Calculated properties

Crystal & Space group & Functional & Shear modulus [GPa] & Tensile modulus [GPa] \\
\hline
Tm5Co2Au & I4/mcm & r²SCAN & 16 & 44 \\